Calculated properties

r2SCAN+rVV10 with HSE06 band edges run on HgCd₂Se₂S (Cmc2₁), Li-for-Cd substitution, in the growth that favours it most finished: energy of defect formation with the Fermi level at the gap centre = 0.47 eV
r2SCAN with HSE06 band edges run on CaY₂S₄ (Pnma), Cl-for-S substitution, site 4c at 0.03 0.25 0.88, in the growth that favours it most (remark: further charges may be stable) finished: energy of defect formation with the Fermi level at the gap centre = -0.76 eV
r2SCAN with HSE06 band edges run on lithium scandate (I4₁/amd), F-for-O substitution, in the growth that favours it most (remark: further charges may be stable) finished: energy of defect formation with the Fermi level at the gap centre = -1.25 eV
r2SCAN with HSE06 band edges run on 4H-silicon carbide, Li-for-C substitution, site 2a at 0 0 0.19, in the growth that favours it most (remark: further charges may be stable) finished: energy of defect formation with the Fermi level at the gap centre = 5.87 eV